Q: What does HSE06 give for N on Se's site in monoclinic As2Se3 (P21/c) (on the 4e site with 2 As neighbours at a mean 2.41 Å)?
A: The dNN(N–As) at q = +1 is 1.89 Å, the displacement of N from the lattice site in charge state +1 is 1.15 Å, the dNN(N–As) at q = -1 is 1.75 Å and the displacement of N from the lattice site in charge state -1 is 0.55 Å.

Task: estimate the r²SCAN+rVV10 result for an unsupported (0001) nanosheet of 3 cation layers taken from the wurtzite polymorph of GaN (P6_3mc) (2×2 surface unit cell, area 35 Å², 3 F⁻ added to the positively charged face and an equal number of H⁺ to the negatively charged face) (remark: not checked against measurements; sensitive to the arrangement of H; the k-mesh can miss a band edge).
Answer: ionization energy at the positive polar face 7.53 eV, ionisation energy at the polarisation's negative face 4.41 eV, electron affinity of the positive polar surface 5.08 eV, electron affinity of the negative polar surface 1.96 eV and computed band gap (counting any surface states) 2.45 eV

Q: What does scalar-relativistic CCSD(T) give for an isolated neutral As–Ta atom pair (lowest-lying state found, central collision (b = 0), energy in the centre-of-mass frame) (remark: not checked against measurements; lacks spin-orbit coupling, which matters here)?
A: The distance of closest approach at 1 eV is 1.803 Å, the distance of closest approach at 3 eV is 1.741 Å, the distance of closest approach at 10 eV is 1.607 Å, the distance of closest approach at 30 eV is 1.404 Å and the distance of closest approach at 100 eV is 1.136 Å.

Task: estimate the r²SCAN + spin-orbit coupling + a Boltzmann size-effect model result for MoIr3 (P63/mmc) (averaged over orientations, single crystal with fully diffuse surfaces) (remark: not checked against measurements; its bulk resistivity comes from a calculation that missed its lab check).
Answer: square-wire resistivity at 295 K and 5 nm linewidth 37.3 μΩ cm, square-wire resistivity at 295 K and 10 nm linewidth 27.0 μΩ cm, square-wire resistivity at 295 K and 20 nm linewidth 22.0 μΩ cm and square-wire resistivity at 295 K and 50 nm linewidth 19.1 μΩ cm

Task: estimate the LAK on r²SCAN geometries result for an O vacancy (charge +1) in amorphous oxide with a metal composition of In:Ga:Zn = 1:4:1 (remark: not checked against measurements; a learned potential made the glass; such forms are almost never the stable ones; some sites may ionize in a larger cell).
Answer: square root of the second central moment of the full In, Ga and H EPR hyperfine pattern (mean over 29 sites) 165.2 mT, lowest root-mean-square width of the overall ESR hyperfine envelope from In, Ga and H nuclei among 29 sites 34.2 mT, total In, Ga and H hyperfine broadening of the ESR signal (1σ), highest of 29 sites 871.0 mT and site-to-site variability (1σ) of the overall EPR envelope width, taken as a standard deviation, from In, Ga and H hyperfine structure (29 sites) 196.2 mT

Task: estimate the PBE0-D3(BJ)//ωB97X-D3(BJ) result for the gas-phase ion-pair formation e⁻ + GaMe(NHtBu) → Ga(NHtBu)⁺ + CH3⁻ + e⁻ (remark: not checked against measurements).
Answer: 0 K thermochemical threshold energy 8.77 eV

Q: What does HSE06 ΔSCF on r²SCAN+rVV10 geometries give for an F atom (bonded to Si) of intact adsorbed SiF2 on amorphous SiO2 with 4.1 OH per nm² (coverage 0.69 per nm²) (remark: its lab check passed, but had no case like this; one small patch, and a learned potential made the glass; the surface is metastable, as it has a lower form; at best metastable, as a reacted form is lower)?
A: The F 1s XPS peak position on a binding-energy scale zeroed at the adsorbate-free surface's vacuum level and calibrated with one measured line is 691.16 eV.

Q: What does r²SCAN give for an O atom (bonded to 2 In and 1 Ga; 2.39 Å from the defect) at an O vacancy holding one H (charge -1; as H on metal; the missing O was bonded to 2 Ga and 1 Zn; nearest metals Zn at 1.6 Å, Ga at 1.8 Å, Ga at 1.9 Å, Zn at 3.2 Å and In at 3.3 Å) in amorphous InGaZnO4 (remark: such values missed their lab check; a learned potential made the glass; it may ionize in a larger cell; metals trap two of the electrons, and in HSE06 such forms are almost never as stable as charge +1)?
A: The ¹⁷O QCC (C_Q) is 6.28 MHz and the quadrupole asymmetry parameter η is 0.07.

Q: What does RPBE//rev-vdW-DF2 give for the reaction Ru(C6H6)(chd)* → Ru(chd)* + C6H6* on Ru(0001) precovered with 7.5 O per nm² (1.59 nm² cell, chd: 1,3-cyclohexadiene) (remark: the clean surface's value is doubtful; DFT didn't follow the whole path; the saddle is mainly another motion than the bond's breaking)?
A: The ETS(covered) − ETS(clean), both relative to the gas phase is 0.39 eV.

Q: What does harmonic transition-state theory on RPBE//rev-vdW-DF2 give for CH₃CH₂CH₃* → CH₃CH₂CH₂* + H* on Al/Co-terminated CoAl(110) (remark: the reactant is unbound in this method, so this means little)?
A: The log10 k_fwd (s⁻¹) at 200 °C is 4.0, the log10 k_fwd (s⁻¹) at 300 °C is 5.4 and the log10 k_fwd (s⁻¹) at 400 °C is 6.4.

Q: What does r²SCAN+rVV10 give for a (100) superlattice of rutile TiO2 and GeO2 (1 and 3 cation planes in turn, stress-free, space group P2/m, the ideal rutile cell's axes) (remark: this method missed its lab check; undoped rutile TiO2 comes out much too soft)?
A: The frequency of the soft mode polarized along a is 290 cm⁻¹, the wavenumber of the soft transverse optical phonon polarised along b is 266 cm⁻¹, the frequency of the soft mode polarized along c is 116 cm⁻¹, the proportion of the ionic dielectric response along a arising from the soft phonon is 0.52, the soft-mode fraction of the ionic dielectric constant along b is 0.28 and the fraction of the c-axis ionic permittivity due to the soft mode is 0.61.

Task: estimate the DD-PBE0 result for F on O's site in amorphous In-Ga oxide (In:Ga = 3:1) (mean over sites) (remark: a learned potential made the glass; not checked against measurements; the sites that gave a value needn't be typical).
Answer: V_O filling energy per ½F₂ (charge 0 vacant, +1 occupied, εF at the CBM, negative if energy is released) -4.32 eV